r²SCAN run on Sr2AgCu2V3O12 (I41/a) finished: crystal density = 4.92 g/cm3, energy above the convex hull of competing phases = 38 meV/atom, cohesive energy (E_coh) = 5.37 eV/atom
r²SCAN+rVV10 run on Sm6Ni15Sb10 (samarium nickel antimonide) (P6_3/m) finished: crystal density = 8.88 g/cm3, energy above the convex hull of competing phases = 9 meV/atom, density of states at the Fermi level = 0.63 per eV per atom
rev-vdW-DF2 run on NO3Br (P2_1/m) finished: crystal density = 2.61 g/cm3, energy above the convex hull of competing phases = 69 meV/atom
r²SCAN run on MgCrTe2 (magnesium chromium telluride) (P-3m1) finished: crystal density = 5.50 g/cm3, cohesive energy (E_coh) = 3.06 eV/atom, density of states at the Fermi level = 0.472 per eV per atom
r²SCAN run on BiTa7O19 (P-6c2) finished: crystal density = 8.78 g/cm3, energy above the convex hull of competing phases = -10 meV/atom, cohesive energy (E_coh) = 7.10 eV/atom
r²SCAN run on Sr2Y4Bi3O4Te (P4/mmm) finished: crystal density = 6.67 g/cm3, energy above the convex hull of competing phases = 64 meV/atom, cohesive energy (E_coh) = 5.37 eV/atom, density of states at the Fermi level = 0.14 per eV per atom
r²SCAN run on Tl2WO3(TeO3) (P213) finished: crystal density = 8.20 g/cm3, energy above the convex hull of competing phases = 46 meV/atom, cohesive energy (E_coh) = 4.66 eV/atom
r²SCAN run on 1T-Ta2CS2 finished: crystal density = 8.79 g/cm3, energy above the convex hull of competing phases = -49 meV/atom, cohesive energy (E_coh) = 6.91 eV/atom, density of states at the Fermi level = 0.25 per eV per atom
r²SCAN run on Ga2GeO5 (C2/m) finished: crystal density = 5.23 g/cm3, energy above the convex hull of competing phases = 30 meV/atom; vs lab value: Ga2GeO5 (Pnnm): density 4.98 g/cm³
r²SCAN run on TiNiSi-type MnCoGe finished: crystal density = 7.96 g/cm3, energy above the convex hull of competing phases = 21 meV/atom, cohesive energy (E_coh) = 4.17 eV/atom, density of states at the Fermi level = 0.16 per eV per atom
r²SCAN run on Na3VMn6Ga2As8 (P-3m1) finished: crystal density = 4.81 g/cm3, energy above the convex hull of competing phases = 104 meV/atom, cohesive energy (E_coh) = 3.26 eV/atom, density of states at the Fermi level = 0.18 per eV per atom
r²SCAN+rVV10 run on chalcopyrite BeSiN2 finished: crystal density = 3.26 g/cm3, energy above the convex hull of competing phases = -148 meV/atom, cohesive energy (E_coh) = 6.03 eV/atom; vs lab value: BeSiN2 (wurtzite, P63mc): density 3.24 g/cm³ (calculated from lattice parameters, X-ray)
r²SCAN+rVV10 run on LuSi3O (P-3m1) finished: crystal density = 5.19 g/cm3, energy above the convex hull of competing phases = 18 meV/atom, cohesive energy (E_coh) = 5.78 eV/atom
r²SCAN run on Li5Zn2Ni3In5O15 (Imm2) finished: crystal density = 6.26 g/cm3, energy above the convex hull of competing phases = 28 meV/atom, cohesive energy (E_coh) = 4.37 eV/atom
r²SCAN run on Ba2BiHgO6 (barium bismuth mercury oxide) (I4/m) finished: crystal density = 8.18 g/cm3, cohesive energy (E_coh) = 4.05 eV/atom, density of states at the Fermi level = 0.317 per eV per atom
r²SCAN run on Zn2Pt3O8 (R3m) finished: crystal density = 8.69 g/cm3, energy above the convex hull of competing phases = 69 meV/atom, cohesive energy (E_coh) = 4.17 eV/atom
r²SCAN run on ScSnTe (scandium tin telluride) (P4/nmm) finished: crystal density = 6.38 g/cm3, energy above the convex hull of competing phases = 108 meV/atom, cohesive energy (E_coh) = 4.04 eV/atom, density of states at the Fermi level = 0.47 per eV per atom
r²SCAN run on CsRb3Ir4Ta4O24 (C2) finished: crystal density = 6.85 g/cm3, energy above the convex hull of competing phases = 15 meV/atom, cohesive energy (E_coh) = 5.56 eV/atom
r²SCAN run on HfGeC6 (P6_3mc) finished: crystal density = 3.65 g/cm3, energy above the convex hull of competing phases = 1087 meV/atom, cohesive energy (E_coh) = 6.18 eV/atom
r²SCAN+U run on NiSi(BO3)2 (R-3) finished: crystal density = 4.20 g/cm3, energy above the convex hull of competing phases = 47 meV/atom
r²SCAN+rVV10 run on KTlCdSe3 (Cc) finished: crystal density = 5.36 g/cm3, energy above the convex hull of competing phases = 7 meV/atom, cohesive energy (E_coh) = 2.89 eV/atom
r²SCAN run on SmLu2Bi3 (P-3m1) finished: crystal density = 10.09 g/cm3, energy above the convex hull of competing phases = 3 meV/atom, density of states at the Fermi level = 0.12 per eV per atom
r²SCAN run on MnCoB2 (manganese cobalt boride) (Pmc2_1) finished: crystal density = 7.01 g/cm3, energy above the convex hull of competing phases = 63 meV/atom, cohesive energy (E_coh) = 5.40 eV/atom, density of states at the Fermi level = 0.39 per eV per atom
r²SCAN run on Ti2NbGaH (titanium niobium gallium hydride) (P4/mmm) finished: crystal density = 6.39 g/cm3, cohesive energy (E_coh) = 4.60 eV/atom, density of states at the Fermi level = 0.815 per eV per atom
r²SCAN run on Sr2Ti3SnO9 (strontium titanium tin oxide) (Pm) finished: crystal density = 5.20 g/cm3, cohesive energy (E_coh) = 6.21 eV/atom
r²SCAN run on TiWO5 (titanium tungsten oxide) (Cm) finished: crystal density = 5.62 g/cm3, energy above the convex hull of competing phases = 97 meV/atom, cohesive energy (E_coh) = 6.49 eV/atom
r²SCAN run on ZnAu2GeS4 (P-4) finished: crystal density = 4.72 g/cm3, energy above the convex hull of competing phases = 78 meV/atom, cohesive energy (E_coh) = 3.36 eV/atom
r²SCAN run on MgZn2O3 (magnesium zinc oxide) (Immm) finished: crystal density = 5.85 g/cm3, energy above the convex hull of competing phases = 64 meV/atom
r²SCAN run on V2RuSi (F-43m) finished: crystal density = 7.36 g/cm3, energy above the convex hull of competing phases = 87 meV/atom, cohesive energy (E_coh) = 5.63 eV/atom, density of states at the Fermi level = 0.56 per eV per atom
GGA-PBEsol run on NaPdAl4As2 (sodium palladium aluminum arsenide) (R-3m) finished: crystal density = 4.06 g/cm3, energy above the convex hull of competing phases = -7 meV/atom, density of states at the Fermi level = 0.11 per eV per atom
rev-vdW-DF2 run on PdRe2O8 (palladium rhenium oxide) (C222_1) finished: crystal density = 5.79 g/cm3, energy above the convex hull of competing phases = 34 meV/atom
r²SCAN run on ThNF (R-3m) finished: crystal density = 9.34 g/cm3, energy above the convex hull of competing phases = -121 meV/atom, cohesive energy (E_coh) = 7.00 eV/atom